Computed values

monoclinic C23H15BrO (P2_1, monoclinic) was studied in DFT-HSE06, where its calculated lowest direct bandgap equals 3.17 eV and its calculated E_gap with SO coupling equals 3.08 eV.
Na2NiNpO6 (I4/mmm) was studied in r²SCAN+U, where its calculated band gap equals 0.44 eV.
Within DFT-r2SCAN, tetragonal Sc2Co5SiB2 (P4/mbm, tetragonal) is found to have a saturation magnetization of 0.12 T and a spin polarization of the density of states at the Fermi level of 52 %.
Rb2CoCl5 (P2/m) was studied in r²SCAN+U+rVV10, where its electron effective mass along [010] equals 4.5 mₑ and its electron effective mass along [001] equals 4.6 mₑ.
orthorhombic CaBi2IrO8 (Cmmm, orthorhombic) was studied in DFT-r2SCAN, where its d(log moment)/d(log volume) equals 3.97 and its bulk modulus B equals 105 GPa.
U2Pu3O10 (C2/m) was studied in r²SCAN+U, where its convex hull distance ΔE_hull equals 1 meV/atom and its volumetric mass density equals 11.35 g/cc.
orthorhombic La2Ni5Ga3 (Ibam, orthorhombic) was studied in DFT-r2SCAN, where its La-5d N(EF) per eV per La atom equals 0.63, its La-4f N(EF) per eV per La atom equals 0.073, its Ni-3d N(EF) per eV per Ni atom equals 0.63, its Ga-4s N(EF) per eV per Ga atom equals 0.062 and its Ga-4p N(EF) per eV per Ga atom equals 0.47.
Within DFT-r2SCAN, monoclinic Na2ZnSn3 (Cm, monoclinic) is found to have a Zn-3d N(EF) per eV per Zn atom of 0.006, a Sn-5s N(EF) per eV per Sn atom of 0.043 and a Sn-5p N(EF) per eV per Sn atom of 0.28.
Ba2Ti11O24 (P1) was studied in DFT-r2SCAN, where its cell volume per atom equals 12.2 Å³ per atom.
Within DFT-r2SCAN, Hf4Mn3Co (P2/m) is found to have a Fermi-level density of states g(EF) in the presence of SOC of 0.73 per eV per atom and a cohesive energy with SOC of 4.91 eV atom⁻¹.
monoclinic Au2Zn8Sn (C2/m, monoclinic) was studied in DFT-r2SCAN, where its smallest zinc–zinc separation d_min equals 2.51 angstrom, its dNN(Au–Zn) equals 2.58 angstrom and its dNN(Au–Sn) equals 2.92 angstrom.
monoclinic Rb3Cu8Se6 (C2/m, monoclinic) was studied in DFT-r2SCAN, where its real part of the dielectric function at 633 nm equals 7.6 and its dielectric loss factor ε″ at 633 nm wavelength equals 2.8.